Calculations on indium substituting for silicon (site 2 of 7) in Ge7Si7C2 (P1, no. 1) (1 out of 14) with HSE06 (remark: doubtful: it includes the strain energy of another functional's geometry) yield a substitution energy of 1.3 eV.